Simulation summary

compound; space group; case; functional; remark; mean outward relaxation of the nearest neighbours around the defect [angstrom]; maximum host-atom displacement [angstrom]
TiAgAl3; No. 160; neutral antisite Al on the Ti sublattice, supercell of 35 atoms; r²SCAN; -; 0.042; 0.075
MgLa3O; No. 221; neutral Mg vacancy, supercell of 40 atoms; r²SCAN; -; 0.009; 0.012
ordered Cd0.6Zn0.4Se0.2Te0.8; No. 160; neutral Te vacancy (site 3 of 4), supercell of 40 atoms; r²SCAN; -; -0.054; 0.949
CoNiW2P4; No. 164; neutral Ni vacancy, supercell of 32 atoms; r²SCAN; -; -0.012; 0.042
Ni3Si; No. 139; neutral Si vacancy, supercell of 32 atoms; r²SCAN; -; -0.005; 0.080
NiSiO3; C2/c; neutral O vacancy (site 3 of 3), 40-atom cell; HSE06; -; -0.244; 0.364
K3MnH5; No. 140; neutral K vacancy (10-fold site), supercell of 36 atoms; r²SCAN; not the ground state; 0.359; 0.413
Ba3RuFe2O9; No. 164; neutral O vacancy (next to 1 Fe and 1 Ru), supercell of 30 atoms; r²SCAN; -; 0.168; 0.174
Mg5Y; No. 155; neutral antisite Mg on the Y sublattice, supercell of 24 atoms; r²SCAN; -; -0.045; 0.075
ordered Ga0.125Al0.875N; No. 42; neutral Al vacancy (site 3 of 4), supercell of 48 atoms; r²SCAN; -; 0.099; 0.323
ordered LaAgSi0.5Sn0.5; No. 156; neutral antisite Ag on the Si sublattice, supercell of 24 atoms; PBEsol; -; 0.095; 0.934
LuScZrO5; Cmc21; neutral Sc vacancy, 32-atom cell; r²SCAN; -; 0.205; 0.358
Sc5N4; No. 166; neutral Sc vacancy (site 1 of 3), supercell of 36 atoms; r²SCAN; -; 0.126; 0.128
MoSeTe; No. 164; neutral Se vacancy (site 2 of 2), supercell of 36 atoms; r2SCAN+rVV10; -; 0.070; 0.169
Ca2SnS4; No. 40; neutral antisite Sn on the Ca sublattice (5-fold site), supercell of 28 atoms; HSE06; -; 0.050; 0.166
Ti4ZnGe7; No. 119; neutral antisite Ge on the Ti sublattice (10-fold site), supercell of 48 atoms; r²SCAN; -; 0.073; 0.196
ordered Sn0.6Si0.4; No. 74; neutral Si vacancy (site 2 of 2), supercell of 30 atoms; r²SCAN; -; -0.291; 0.537
CrGaB2O6; No. 148; neutral B vacancy, supercell of 40 atoms; r²SCAN; -; 0.186; 0.226
ordered In0.5Ga0.5S0.375Se0.625; No. 156; neutral Ga vacancy (next to 1 In and 3 S), supercell of 48 atoms; r2SCAN+D3(BJ); -; -0.497; 1.211
IrPd3; I4/mmm; neutral Ir vacancy, 32-atom cell; r²SCAN; -; -0.011; 0.019
Li2MgZnN2; R3m; neutral Li-on-Mg antisite, 24-atom cell; r²SCAN; -; 0.034; 0.133
Cd2HgZnS4; Pmm2; neutral Hg-on-Zn antisite, 32-atom cell; r²SCAN; -; 0.190; 0.203
Nb6FeRh; No. 200; neutral Fe vacancy, supercell of 32 atoms; r²SCAN; -; 0.054; 0.059
Sr2Pd4CuGe3; No. 115; neutral antisite Ge on the Pd sublattice (site 3 of 3), supercell of 30 atoms; r²SCAN; -; -0.016; 0.169